Computed values

Ni2Si (space group Pnma), 0.2 at.% Si-rich; PBEsol + transition-state theory with r2SCAN vibrations (remark: the same calculation in r2SCAN missed its lab check on diffusion in compounds; a lower path may exist); Arrhenius activation energy at 300 °C of the net-transport (not tracer) diffusivity of Si (along b): 1.27 eV; log10 of the net-transport (not tracer) diffusivity of Si in cm²/s at 100 °C (along b): -23.0; log10 of the net-transport (not tracer) diffusivity of Si in cm²/s at 300 °C (along b): -16.7; log10 of the net-transport (not tracer) diffusivity of Si in cm²/s at 400 °C (along b): -15.1